DFT results

r²SCAN+rVV10 run on monoclinic Ba5WN5 [C2/m] finished: C11 = 68.6 GPa, C12 = 27.5 GPa, C13 = 13.6 GPa, C22 = 82.7 GPa, C23 = 25.3 GPa, C33 = 45.9 GPa
DFT (r2SCAN) run on monoclinic Mg3Cu2Ga4 [C2/m] finished: C46 = -17.3 GPa
DFT (r2SCAN) run on Hf4C2SbAs [P-6m2] finished: C11 = 219 GPa, C12 = 139 GPa, C13 = 123 GPa, C33 = 282 GPa, C44 = 125 GPa
r²SCAN+rVV10 run on Re2SeS3 [P-1] finished: C11 = 253 GPa, C12 = 50.0 GPa, C13 = 13.4 GPa, C22 = 251 GPa, C23 = 13.1 GPa, C33 = 40.5 GPa
DFT (r2SCAN) run on monoclinic Y(SeO4)F [C2/m] finished: C44 = 14.5 GPa, C55 = 41.8 GPa, C66 = 13.7 GPa, C15 = 10.6 GPa, C25 = -4.3 GPa, C35 = 10.7 GPa
DFT (r2SCAN) run on MnBe2 [P63/mmc] finished: C11 = 308 GPa, C12 = -3.3 GPa, C13 = 1.5 GPa, C33 = 317 GPa, C44 = 151 GPa
DFT (r2SCAN) run on Cu2InSe2S [Cc] finished: C46 = -8.9 GPa
DFT (r2SCAN) run on A15 Mo3Si finished: C11 = 498 GPa, C12 = 149 GPa, C44 = 121 GPa; vs experiment: C11 505 GPa (single crystal, nanoindentation), C44 130 GPa (single crystal, nanoindentation)
DFT (r2SCAN) run on tetragonal TiRh4Zn2Sn [P4/mmm] finished: C11 = 308 GPa, C12 = 112 GPa, C13 = 190 GPa, C33 = 220 GPa, C44 = 103 GPa, C66 = 68.9 GPa
DFT (r2SCAN) run on orthorhombic Y2PtCu3 [Pmm2] finished: C44 = 10.9 GPa, C55 = 25.2 GPa, C66 = 26.1 GPa
DFT (r2SCAN) run on monoclinic Hf2FeSb [P2_1/m] finished: C11 = 217 GPa, C12 = 72.2 GPa, C13 = 81.2 GPa, C22 = 157 GPa, C23 = 116 GPa, C33 = 174 GPa
DFT (r2SCAN) run on orthorhombic Ta5Nb4 [Fmmm] finished: C11 = 257 GPa, C12 = 153 GPa, C13 = 164 GPa, C22 = 272 GPa, C23 = 151 GPa, C33 = 257 GPa
DFT (r2SCAN) run on orthorhombic SrCuScSeS2 [Cmcm] (remark: elastically unstable) finished: C11 = 144 GPa, C12 = 40.6 GPa, C13 = 24.3 GPa, C22 = 93.9 GPa, C23 = 25.3 GPa, C33 = 112 GPa
DFT (r2SCAN) run on monoclinic K2Zn2Si8O19 [C2] finished: C46 = 4.9 GPa
DFT (r2SCAN) run on rhombohedral Zr2NbMn9 [R-3m] finished: C11 = 175 GPa, C12 = 28.8 GPa, C13 = 39.8 GPa, C33 = 185 GPa, C44 = 62.9 GPa, C14 = 2.7 GPa
DFT (r2SCAN) run on triclinic Y3TaO7 [P-1] finished: C44 = 83.5 GPa, C55 = 95.5 GPa, C66 = 91.9 GPa, C14 = 5.4 GPa, C15 = -3.5 GPa, C16 = 2.0 GPa